Within rev-vdW-DF2, SiH2Cl2_ad on the NiSi(111) facet terminated by both Ni and Si and already bearing CO at a surface density of 8.6 nm⁻² (1.16 nm² cell) (remark: this method missed its lab check on clean surfaces; the surface itself rearranges) is found to have an adsorbate binding energy (negative = attractive) of -0.39 eV and a shift in adsorption energy vs. the clean surface (positive if weaker) of 0.01 eV.

The ligand transfer F* + Hacac → acac* + HF, which hands acac to the added Ga atom (originally bonded to 6 F) on GaF3(01-12) with a single extra GaF3 formula unit (2.01 nm² cell) was studied in ωB97M-V//r2SCAN+rVV10 (remark: not checked against measurements; the product has a lower form), where its reaction energy at infinite separation of both reactants and products equals -0.67 eV and its desorption energy (E_des) of the gas-phase product equals 0.30 eV.

Within PBEsol on r2SCAN+rVV10 geometries, an orthorhombic (Pca2_1) HfO2(001) ferroelectric capacitor with V(110) electrodes at zero bias (8 cation planes thick, bcc V strained to fit the film, abrupt single-domain model, polarization counted from cubic fluorite) (remark: the same calculation in r2SCAN+rVV10 missed its lab check; includes any change in the interface's bonding) is found to have a change in electron Schottky barrier height on polarization reversal (P away from minus toward the electrode) of 0.22 eV.

Within RPBE on r2SCAN geometries, Mo migration by the vacancy mechanism in OsAl in Pm-3m (on Al's site, paired with a vacancy of Al) (remark: the same calculation in r2SCAN missed its lab check) is found to have an activation energy of diffusion at a fixed vacancy concentration of 4.56 eV.

Within HSE06 at r2SCAN's lattice, F on O's site next to Ti on Hf's site in HfSiO4 in I41/amd (charge 0, Cs symmetry) is found to have a length of the defect's F-Si bond of 1.642 Å.

the product-side complex in the gas-phase protolytic ligand exchange GaClF2 + HCl → GaCl2F + HF (singlet) was studied in ωB97X-D3(BJ), where its H–F distance (bond formed in the reaction) equals 0.94 Å and its H-F Mayer bond order (bond formed by the reaction) equals 0.91.

Within optB88-vdW//rev-vdW-DF2, the reaction Rh(acac)(cod)* → Rh(acac)* + cod* on Rh(111) precovered with 23.5 B per nm² (1.57 nm² cell, acac: acetylacetonate, cod: 1,5-cyclooctadiene) (remark: the same calculation in rev-vdW-DF2 missed its lab check on clean surfaces' barriers; the surface itself rearranges; an adsorbed state may be short-lived; the layer has a lower arrangement that the search missed; the barrier may be far too high, as the path may not begin at the reactant's lowest pose; the layer rearranges into a higher form than its reference, and a lower one may exist; the search may have missed a lower arrangement of the layer; the path may rise further; only an estimate, as no saddle converged) is found to have an activation energy from the adsorbed reactant of 0.72 eV.

Cr on the Al site in YAG (Y3Al5O12) in Ia-3d (on the 16a site with 6 O neighbours at a mean 1.92 Å) was studied in DD-RSH-CAM, where its dNN(Cr–O) at q = +3 equals 1.80 Å, its magnitude of the Cr displacement from its lattice site for defect charge +3 equals 0.20 Å, its dNN(Cr–O) at q = +1 equals 1.90 Å, its magnitude of the Cr displacement from its lattice site for defect charge +1 equals 0.00 Å, its dNN(Cr–O) at q = 0 equals 1.98 Å and its magnitude of the Cr displacement from its lattice site for defect charge 0 equals 0.00 Å.

Within DD-PBE0 on r2SCAN geometries, interstitially incorporated Sn in amorphous Zr2Al2O7 (charge +2, mean over cells) (remark: not checked against measurements; a learned potential made the glass; a lower path may be missing) is found to have a barrier for 10 Å migration out of its deepest site of 4.21 eV.

Within r2SCAN+rVV10 with HSE06 band edges, Cr at an interstitial site in rock-salt PbSe in Fm-3m (remark: a lower state may be missing; a charge may not be stable; such peaks were too low in GaN; this method missed its lab check on levels) is found to have an emission peak energy for radiative electron capture in charge state +2 of 0.32 eV.

Within rev-vdW-DF2, solid C3H9BF3P (SMILES C[P+](C)(C)[B-](F)(F)F) (molecular crystal, space group P21/m, 2 formula units per primitive cell) (remark: this method missed its lab check on differences between like compounds) is found to have a zero-point contribution to ΔH_sub of -6.2 kJ/mol.

An O atom (bonded to 4 Zn; 3.39 Å from the defect) at interstitial H (charge -1; as a hydroxyl; nearest metals Zn at 2.3 Å, Zn at 2.4 Å, Zn at 2.6 Å, Ga at 2.6 Å and Zn at 2.6 Å) in amorphous gallium-zinc oxide (1:5 Ga:Zn) was studied in r2SCAN (remark: such values missed their lab check; a learned potential made the glass; metals trap two of the electrons, and in HSE06 such forms are almost never as stable as charge +1; includes a lasting rearrangement of the glass), where its oxygen-17 quadrupolar coupling C_Q equals 2.00 MHz and its asymmetry parameter η of the electric field gradient tensor equals 0.77.